Formula & System & Theory & Remark & Bond length averaged over the stretching bonds [Å] \\
\hline
(101)-oriented alpha-cristobalite SiO$_2$ with 4.9 Q3 Si-OH surface sites per nm² & band of the Si-O stretch of OH bonded to Si (the higher in wavenumber of 2 such; one mode per cell) at the reacting site after the step Zn-O-H* + Hf(NMe2)4 → Zn-O-Hf(NMe2)3* + HNMe2 (earlier: ZnMe2 binds at O-H and loses Me as CH4, then H2O replaces the grafted group's Me with OH, releasing CH4), 1.6 nm² per periodic cell & PBEsol & the product may have lower forms & 1.615 \\